First-principles data

## V_O + F near the interface of a-SiO₂ on a-InGaZnO₄ (model 2), 3.4 Å deep in a-InGaZnO₄, measured from interface 2
HSE06 results
remark: one site in one model; includes a wider rearrangement of the stack; a lower structure may be missing; not checked against measurements
passivation reaction energy (negative if exothermic) exchanging atoms with F2 molecules (Fermi level at mid-gap of amorphous InGaZnO4): -3.86 eV
passivation reaction energy (negative if exothermic) from HF, releasing 1/2 H2 (Fermi level at mid-gap of amorphous InGaZnO4): -0.95 eV